Calculated properties

Compound & System & Functional & Remark & Result \\
\hline
amorphous In-Zn oxide (In:Zn = 1:3) & O vacancy (charge +1; the missing O was bonded to 2 In and 1 Zn; nearest metals Zn at 1.8 Å, In at 2.2 Å, In at 2.3 Å, Zn at 3.2 Å and Zn at 3.3 Å) & HSE06 on r2SCAN geometries & not checked against measurements; a learned potential made the glass; it may ionize in a larger cell; this form is never the stable one in HSE06 & second-moment width √M2 of the full In, Ga and H ESR hyperfine envelope 398.3 mT; residual In, Ga and H hyperfine-induced ESR width without the dominant nucleus (SD of the full spectrum about its centre) 26.3 mT; normalized participation ratio of the spin density (~150-atom cell) 0.045 \\
amorphous multicomponent oxide with In, Ga and Zn cations in a mole ratio of 5:1:6 & O vacancy (charge +1; the missing O was bonded to 1 In, 1 Ga and 2 Zn; nearest metals Ga at 1.6 Å, In at 2.1 Å, Zn at 2.2 Å, Zn at 2.9 Å and Zn at 2.9 Å) & DFT (r2SCAN) & not checked against measurements; a learned potential made the glass; it may ionize in a larger cell; this form is never the stable one in HSE06 & second-moment width √M2 of the full In, Ga and H ESR hyperfine envelope 139.5 mT; residual In, Ga and H hyperfine-induced ESR width without the dominant nucleus (SD of the full spectrum about its centre) 30.9 mT; normalized participation ratio of the spin density (~160-atom cell) 0.068 \\
amorphous Ga2O3 & O vacancy (charge +1; the missing O was bonded to 3 Ga; nearest metals Ga at 1.7 Å, Ga at 1.9 Å, Ga at 2.5 Å, Ga at 3.0 Å and Ga at 3.5 Å) & LAK on r2SCAN geometries & not checked against measurements; a learned potential made the glass; this form is never the stable one in HSE06 & second-moment width √M2 of the full In, Ga and H ESR hyperfine envelope 60.2 mT; residual In, Ga and H hyperfine-induced ESR width without the dominant nucleus (SD of the full spectrum about its centre) 24.5 mT; normalized participation ratio of the spin density (~180-atom cell) 0.045 \\
amorphous In-Ga-Zn oxide (In:Ga:Zn = 4:1:1) & O vacancy holding one H (charge 0; as H on metal; the missing O was bonded to 3 In and 1 Zn; nearest metals Zn at 1.6 Å, In at 2.1 Å, In at 2.2 Å, In at 3.6 Å and In at 3.6 Å) & HSE06 on r2SCAN geometries & not checked against measurements; a learned potential made the glass; this form is never the stable one in HSE06 & second-moment width √M2 of the full In, Ga and H ESR hyperfine envelope 502.1 mT; residual In, Ga and H hyperfine-induced ESR width without the dominant nucleus (SD of the full spectrum about its centre) 54.2 mT; normalized participation ratio of the spin density (~170-atom cell) 0.035 \\